{"compound": "3C-silicon carbide", "space_group": "#216", "system": "point defect Pt_Si, charge state +2, free-carrier scattering neglected, defect concentration 1 × 10²⁰ cm⁻³", "method": "HSE06 (partly with r2SCAN force constants) + T-matrix and Boltzmann transport", "remark": "the same calculation in r2SCAN missed its lab check on dopants that give free carriers; the defect's scattering is probably a little low; from a small supercell, whose images affect the defect strongly", "mean defect-induced phonon scattering rate at 2 THz [ns⁻¹]": 5.3, "mean defect-induced phonon scattering rate at 3 THz [ns⁻¹]": 240, "mean defect-induced phonon scattering rate at 4 THz [ns⁻¹]": 330, "mean defect-induced phonon scattering rate at 6 THz [ns⁻¹]": 58, "mean defect-induced phonon scattering rate at 8 THz [ns⁻¹]": 73, "mean defect-induced phonon scattering rate at 12 THz [ns⁻¹]": 90}